Computed values

crystal  case  functional  remark  result
tBuNH2 adsorbed on bare monoclinic ZrO2(-111)  coverage 0.75 per nm², intact  r²SCAN+rVV10  -  E_slab+ads − E_slab − E_ads,free -1.64 eV
SiF4 on bare h-La2O3(0001)  coverage 0.83 × 10¹⁴ cm⁻², molecular state  RPBE-D3//r²SCAN+rVV10  not checked against measurements  E_slab+ads − E_slab − E_ads,free -1.23 eV
SiH2Br2 adsorbate on Mo5Si3(110), Si-terminated  -  optB88-vdW//rev-vdW-DF2  the same calculation in rev-vdW-DF2 missed its lab check  chemisorption or physisorption energy (negative if bound) -1.38 eV; energy of formation from HBr(g), SiH4(g) and H2(g) -2.95 eV
Si2H6 adsorbed on GaN(0001), with NH2 on three in four of the top Ga atoms and NH3 on the rest  coverage 0.95 per nm², intact  HSE06-D3//r²SCAN+rVV10  not checked against measurements; the slab has an unscreened polarization field  E_slab+ads − E_slab − E_ads,free -0.39 eV
Rh(C5H7O2)3 adsorbed on Si-modified Rh(211) (4.5 Si adatoms per nm²)  1.78 nm² cell, acac: acetylacetonate  optB88-vdW//rev-vdW-DF2  the same calculation in rev-vdW-DF2 missed its lab check on clean surfaces  chemisorption or physisorption energy (negative if bound) -2.85 eV; coverage-induced change in adsorption energy from the clean surface (positive if weaker) 0.13 eV
acetic acid adsorbed on bare β-Si3N4(10-10)  coverage 0.76 × 10¹⁴ cm⁻², molecular state  rev-vdW-DF2//r²SCAN+rVV10  not checked against measurements; at best metastable, as a reacted form is lower in r2SCAN+rVV10; a bond of the surface opens  E_slab+ads − E_slab − E_ads,free -2.79 eV
N2H4 on EtCp-precovered Ir(211) (1.6 EtCp/nm²)  lateral cell area: 1.82 nm²  optB88-vdW//rev-vdW-DF2  the same calculation in rev-vdW-DF2 missed its lab check on clean surfaces  chemisorption or physisorption energy (negative if bound) -1.59 eV
Ru(PF3)5 adsorbed on Ru(0001) with a precoverage of 1.9 PF3 nm⁻²  lateral cell area: 1.59 nm²  optB88-vdW//rev-vdW-DF2  the same calculation in rev-vdW-DF2 missed its lab check on clean surfaces  chemisorption or physisorption energy (negative if bound) -0.99 eV; coverage-induced change in adsorption energy from the clean surface (positive if weaker) -0.25 eV
RuO4 adsorbed on Ru/Si-terminated CsCl-type RuSi(110) precovered with 12.3 H per nm²  lateral cell area: 0.97 nm²  optB88-vdW//rev-vdW-DF2  the same calculation in rev-vdW-DF2 missed its lab check on clean surfaces; the surface itself rearranges; the layer rearranges into a higher form than its reference, and a lower one may exist; an adsorbed state may be short-lived  chemisorption or physisorption energy (negative if bound) -4.73 eV; coverage-induced change in adsorption energy from the clean surface (positive if weaker) 0.52 eV
NF3 adsorbed on a freestanding MoS2 monolayer with one S vacancy per 16 top-layer S sites  coverage 0.72 × 10¹⁴ cm⁻², molecular state  r²SCAN+rVV10  not checked against measurements; at best metastable, as a reacted form is lower in r2SCAN+rVV10  E_slab+ads − E_slab − E_ads,free -0.22 eV
Cu(Me-amd) adsorbed on Al/Cu-terminated η2-CuAl(001) (axes b < c < a)  Me-amd: N,N'-dimethylacetamidinate  r²SCAN+rVV10//rev-vdW-DF2  the same calculation in rev-vdW-DF2 missed its lab check  chemisorption or physisorption energy (negative if bound) -4.96 eV; formation energy relative to Cu(s), CH4(g), NH3(g) and H2(g) 3.55 eV
SiH4_ad on the Si termination of tetragonal MoSi2(112) already bearing F adatoms at an areal density of 9.7 nm⁻²  lateral cell area: 1.24 nm²  r²SCAN+rVV10//rev-vdW-DF2  the same calculation in rev-vdW-DF2 missed its lab check on clean surfaces; the surface itself rearranges; may include a further rebuilding of the surface  chemisorption or physisorption energy (negative if bound) -0.32 eV; coverage-induced change in adsorption energy from the clean surface (positive if weaker) -0.09 eV